Simulation summary

CuAl2-type AgIn2(101) surface, 6.5 Å thin film
functional: GGA-PBEsol
remark: doubtful
mean density of states in a window of roughly ±0.2 eV centred on E_F: 0.471 states/eV per atom

ordered Zn0.25Cd0.75O (space group P-43m), substitutional Ga on the Zn site (Ga_{Zn}), 1 in every 4 substituted
functional: PBE+D3
calculated energy of the lowest unoccupied state relative to the highest occupied state: 0.000 eV

ordered In0.5GaAl0.5O3 (space group R3), substitutional Cd on the In site (Cd_{In}), 1 in every 4 substituted
functional: PBE+D3(BJ)
remark: doubtful: it includes the strain energy of another functional's geometry
energy of substitution: 3.02 eV

Sr3Ca3Hg4 (space group Amm2)
functional: PBE+D3
mean density of states in a window of roughly ±0.4 eV centred on E_F: 0.837 states/eV per atom

NiAs-type CrSb (space group P63/mmc), (11-20) surface, 6.0 Å film
functional: PET-OMat-S (machine-learned potential)
E_surf: 1.09 J/m^2

NaZn2Ga2(100) surface (space group I4/mmm), 5.9 Å thin film
functional: GGA-PBEsol
workfunction: 3.27 eV

ordered Hf0.25Zr0.5Ti0.25O2 (space group P-42m)
functional: GGA-PBE
D_calc: 6.732 g/cm^3
average nearest-neighbor distance: 2.005 angstrom
lattice parameter a: 5.101 angstrom
lattice parameter c: 5.089 angstrom
average distance from Zr to its 8 nearest neighbors: 2.230 angstrom
average distance from Hf to its 8 nearest neighbors: 2.217 angstrom

NbW3S7Se (space group P3m1), substitutional Cl on the S site (Cl_{S}) (site 1 of 7), 1 in every 21 substituted
functional: r2SCAN+D3(BJ)
lattice parameter a: 3.220 angstrom
lattice parameter c: 24.84 angstrom
avg. dopant–NN distance (3 neighbors): 2.519 angstrom
lattice volume change on a per-atom basis: 0.019 %

HfZrO4 (space group P-4m2), neutral Li interstitial, 24-atom cell, from the pure elements
functional: MACE-MPA-0 (machine-learned potential)
E_form: 0.84 eV

GaAl5As6 (space group Cm), neutral Ga-on-Al antisite (site 2 of 5), 36-atom cell, from the pure elements
functional: PET-OMat-S (machine-learned potential)
E_form: 0.31 eV

SnS2 (tin disulfide) (space group Fd-3m), (001) face, 7.9 Å thin film
functional: GGA-PBE
average nearest-neighbor distance: 2.541 angstrom
slab thickness between the outermost nuclei: 5.759 angstrom
separation of the closest pair of atoms: 2.491 angstrom

TeSe5(100) surface (space group C2), 21.0 Å thin film
functional: GGA-PBEsol
calculated direct gap E_g,dir: 0.563 eV